Calculated properties

compound  symmetry  functional  remark  result  experiment
tetragonal Pt4 Sb4 Ti3  I-42m  DFT-HSE06  -  calculated least direct gap 1.71 eV; calculated band gap with spin-orbit coupling 1.36 eV; calculated least direct gap with spin-orbit coupling 1.61 eV  -
monoclinic B2 H2 In2 Na2 O18 P4  P2<sub>1</sub>/c  DFT-HSE06  -  calculated least direct gap 6.38 eV; calculated band gap with spin-orbit coupling 6.38 eV  -
monoclinic H9 N1 O13 Y4  P2<sub>1</sub>  DFT-HSE06  -  calculated least direct gap 5.37 eV; calculated band gap with spin-orbit coupling 5.28 eV  -
C9H10ClNO3  Cc  r2SCAN+rVV10  -  calculated least direct gap 4.24 eV  -
monoclinic Ge1 Hf1 Na2 Se4  P2/m  DFT-r2SCAN  -  calculated least direct gap 0.68 eV; calculated band gap with spin-orbit coupling 0.55 eV  -
tetragonal Ca1 N1 O2 Pa1  I4/mcm  DFT-HSE06  -  calculated least direct gap 3.56 eV; calculated band gap with spin-orbit coupling 3.18 eV; calculated least direct gap with spin-orbit coupling 3.36 eV  -
orthorhombic S2 Sn1 Sr1  Pmc2<sub>1</sub>  DFT-HSE06  -  calculated least direct gap 0.88 eV; calculated band gap with spin-orbit coupling 0.87 eV; calculated least direct gap with spin-orbit coupling 0.87 eV  -
Tl2Te  C2/c  r2SCAN+rVV10  -  calculated least direct gap 0.78 eV; calculated band gap with spin-orbit coupling 0.45 eV  -
orthorhombic In1 O3 Rb1 Sr1  Cmcm  DFT-HSE06  -  calculated least direct gap 3.56 eV; calculated band gap with spin-orbit coupling 3.55 eV  -
monoclinic At1 H2 K1  P2<sub>1</sub>/m  DFT-HSE06  -  calculated least direct gap 4.53 eV; calculated band gap with spin-orbit coupling 3.69 eV; calculated least direct gap with spin-orbit coupling 3.70 eV  -
trigonal Cs1 F6 Li1 Ru1  P312  DFT-r2SCAN  -  calculated least direct gap 0.73 eV  -
Ca4HgBr8  C2/m  DFT-HSE06  -  calculated least direct gap 4.45 eV; calculated band gap with spin-orbit coupling 4.31 eV; calculated least direct gap with spin-orbit coupling 4.43 eV  -
monoclinic Cl5 Cs6 F1  C2/m  DFT-HSE06  -  calculated least direct gap 6.26 eV; calculated band gap with spin-orbit coupling 6.23 eV  -
orthorhombic Ga10 O19 Si2  Cmc2<sub>1</sub>  DFT-HSE06  -  calculated least direct gap 4.19 eV; calculated band gap with spin-orbit coupling 4.15 eV  -
tetragonal Cu1 Ga1 Se4 Si1  I-4  DFT-HSE06  -  calculated least direct gap 2.64 eV; calculated band gap with spin-orbit coupling 2.58 eV  -
orthorhombic O7 Ru1 Y3  C222<sub>1</sub>  DFT-HSE06  -  calculated least direct gap 2.45 eV  -
monoclinic Ce3 Rb2 S6  C2/m  DFT-HSE06  -  calculated least direct gap 1.38 eV  -
trigonal Br6 Ge1 Rb1 Sb1  P312  DFT-HSE06  -  calculated least direct gap 3.48 eV; calculated band gap with spin-orbit coupling 3.23 eV; calculated least direct gap with spin-orbit coupling 3.32 eV  -
orthorhombic Mn1 Se3 U1  Cmcm  DFT-HSE06  -  calculated least direct gap 1.47 eV  -
monoclinic C<sub>12</sub>H<sub>18</sub>N<sub>6</sub>O  C2/c  r2SCAN+rVV10  -  calculated least direct gap 3.17 eV  -
monoclinic O6 Se1 Sm2  P2<sub>1</sub>/c  DFT-HSE06  4f levels left out  calculated least direct gap 5.03 eV  -
GaTi2S4  Fd-3m  DFT-HSE06  -  calculated least direct gap 0.61 eV  -
orthorhombic Pd1 S4 U2  Fdd2  DFT-HSE06  -  calculated least direct gap 1.11 eV  -
rhombohedral Br6 La1 Li2 Na1  R3  DFT-HSE06  -  calculated least direct gap 5.60 eV; calculated band gap with spin-orbit coupling 5.33 eV; calculated least direct gap with spin-orbit coupling 5.52 eV  -
monoclinic Ac2 C1 N2 S2  C2/m  DFT-r2SCAN  -  calculated least direct gap 3.71 eV; calculated band gap with spin-orbit coupling 3.45 eV  -
hexagonal K6 Mn1 S4  P6<sub>3</sub>mc  r2SCAN+rVV10  -  calculated least direct gap 1.92 eV  -
CaLaAuSe3  P21/m  r2SCAN+rVV10  -  calculated least direct gap 0.08 eV; calculated band gap with spin-orbit coupling 0.00 eV  -
tetragonal Ag2 Ba1 S1 Se1  I4cm  DFT-HSE06  -  calculated least direct gap 1.72 eV; calculated band gap with spin-orbit coupling 1.67 eV  -
spinel MgGa2O4  Fd-3m  GW (G₀W₀@r2SCAN)  -  calculated least direct gap 6.00 eV; quasiparticle weight at valence top 0.79; quasiparticle weight at conduction bottom 0.85; calculated band gap with spin-orbit coupling 6.00 eV; calculated least direct gap with spin-orbit coupling 6.00 eV  -
monoclinic Ba2 O8 Si3  P2<sub>1</sub>  DFT-HSE06  -  calculated least direct gap 6.28 eV; calculated band gap with spin-orbit coupling 6.28 eV  -
orthorhombic Br1 S1 Sb1  Pnma  GW (G₀W₀@r2SCAN)  -  calculated least direct gap 2.82 eV; quasiparticle weight at valence top 0.76; quasiparticle weight at conduction bottom 0.79; calculated band gap with spin-orbit coupling 2.56 eV; calculated least direct gap with spin-orbit coupling 2.73 eV  optical gap 2.2 eV (approximate, light absorption), optical gap 2.22 eV (optical absorption)
tetragonal Br3 Eu1 Rb1  I4/mcm  DFT-HSE06  -  calculated least direct gap 2.94 eV  -